First-principles data

indium(II) telluride, freestanding sheet by DFT (PBE) -> valence band maximum below the vacuum level 5.41 eV
gallium monoselenide, freestanding sheet, +1.5% uniaxial strain along the shortest lattice vector, other dimensions fixed by DFT-LDA -> valence band maximum below the vacuum level 5.85 eV
Sc2SeTe2, sheet by HSEsol -> valence band maximum below the vacuum level 5.56 eV
Ge₂SbAlS₅, freestanding sheet, isotropic in-plane strain of -1.6% by HSE06 hybrid DFT (remark: doubtful) -> valence band maximum below the vacuum level 4.60 eV
ordered HfNCl₀.₅Br₀.₅, freestanding sheet by DFT (PBE) (remark: doubtful) -> valence band maximum below the vacuum level 6.35 eV
germanium(II) sulfide, freestanding sheet, isotropic in-plane strain of +1% by DFT (PBEsol) (remark: doubtful: it relaxed to a cell whose proportions differ from the given one's by over 8%) -> valence band maximum below the vacuum level 4.73 eV
Bi₃In₂GaSe₆Te₃, freestanding sheet by DFT (PBEsol) (remark: doubtful) -> valence band maximum below the vacuum level 5.01 eV
MoSSe, freestanding sheet, isotropic in-plane strain of +2% by r2SCAN meta-GGA (remark: doubtful) -> valence band maximum below the vacuum level 6.04 eV